Calculated properties

Task: estimate the r2SCAN+rVV10 result for a Cl atom (in Cl4Mo; bonded to Mo, and to 2 Ru of the surface; one of 2 alike) of the adsorbed product of the step MoCl5 → MoCl4* + Cl* on adsorbate-free Ru (0001) facet (coverage 0.99 per nm²) (remark: the product may have lower forms).
Answer: Cl-Mo bond distance 2.45 Å, shortest adsorbate–surface Cl–Ru distance 2.59 Å, longest Cl–Ru(surf) bond length 2.63 Å and vertical position with respect to the top non-H surface atom prior to adsorption 2.3 Å

Q: What does r2SCAN+rVV10 give for a Cl atom (in Cl2H2MoO2; bonded to Mo) of the adsorbed product of the step O-MoCl3(OH)* + H2O → O-MoCl2(OH)2* + HCl (earlier: MoCl5 binds at O-H and loses Cl as HCl, then H2O replaces the grafted group's Cl with OH, releasing HCl) on OH-terminated α-cristobalite SiO2(101) bearing 4.9 single Si–OH groups per square nanometer (coverage 0.61 per nm²) (remark: the product may have lower forms)?
A: The Cl-Mo bond distance is 2.27 Å and the vertical position with respect to the top non-H surface atom prior to adsorption is 3.1 Å.